Calculations on RbAg3S2 [No. 12] with r2SCAN meta-GGA yield an rms vibrational amplitude of Rb in the a direction at 298 K of 0.166 Å, an rms vibrational amplitude of Rb in the b direction at 298 K of 0.157 Å, a root mean square atomic displacement (Rb, ∥ c, 298 K) of 0.161 Å, an rms vibrational amplitude of Ag in the a direction at 298 K of 0.168 Å, an rms vibrational amplitude of Ag in the b direction at 298 K of 0.164 Å and a root mean square atomic displacement (Ag, ∥ c, 298 K) of 0.174 Å.

With r2SCAN+U, we obtain for Zn2Mn(PO4)2 [No. 14] an rms vibrational amplitude of Zn in the a direction at 298 K of 0.099 Å, an rms vibrational amplitude of Zn in the b direction at 298 K of 0.090 Å, a root mean square atomic displacement (Zn, ∥ c, 298 K) of 0.096 Å, an rms vibrational amplitude of Mn in the a direction at 298 K of 0.092 Å, an rms vibrational amplitude of Mn in the b direction at 298 K of 0.084 Å and a root mean square atomic displacement (Mn, ∥ c, 298 K) of 0.092 Å.

Calculations on tribarium diantimonide [No. 164] with r2SCAN+rVV10 yield a root mean square atomic displacement (Ba, ∥ c, 298 K) of 0.145 Å, a root-mean-square displacement of barium perpendicular to the c axis at 298 K of 0.134 Å, a root mean square atomic displacement (Sb, ∥ c, 298 K) of 0.121 Å and a root-mean-square displacement of antimony perpendicular to the c axis at 298 K of 0.120 Å.

With r2SCAN meta-GGA, we obtain for delafossite silver aluminate [No. 166] a root mean square atomic displacement (Ag, ∥ c, 298 K) of 0.063 Å, a root-mean-square displacement of silver perpendicular to the c axis at 298 K of 0.082 Å, a root mean square atomic displacement (Al, ∥ c, 298 K) of 0.066 Å, a root-mean-square displacement of aluminum perpendicular to the c axis at 298 K of 0.059 Å, a root mean square atomic displacement (O, ∥ c, 298 K) of 0.065 Å and a root-mean-square displacement of oxygen perpendicular to the c axis at 298 K of 0.067 Å.

Calculations on Sc2TiVO6 [No. 146] with r2SCAN+U yield a root mean square atomic displacement (O, ∥ c, 298 K) of 0.074 Å and a root-mean-square displacement of oxygen perpendicular to the c axis at 298 K of 0.070 Å.

With r2SCAN meta-GGA, we obtain for K2MgF4 [I4/mmm] a root mean square atomic displacement (K, ∥ c, 298 K) of 0.105 Å, a root-mean-square displacement of potassium perpendicular to the c axis at 298 K of 0.118 Å, a root mean square atomic displacement (Mg, ∥ c, 298 K) of 0.090 Å, a root-mean-square displacement of magnesium perpendicular to the c axis at 298 K of 0.079 Å, a root mean square atomic displacement (F, ∥ c, 298 K) of 0.111 Å and a root-mean-square displacement of fluorine perpendicular to the c axis at 298 K of 0.115 Å.

With r2SCAN+rVV10, we obtain for Ba2HBr2F [No. 115] a root mean square atomic displacement (F, ∥ c, 298 K) of 0.117 Å and a root-mean-square displacement of fluorine perpendicular to the c axis at 298 K of 0.115 Å.

Calculations on SrLa2O4 [Pnma] with r2SCAN meta-GGA yield an rms vibrational amplitude of O in the a direction at 298 K of 0.110 Å, an rms vibrational amplitude of O in the b direction at 298 K of 0.095 Å and a root mean square atomic displacement (O, ∥ c, 298 K) of 0.102 Å.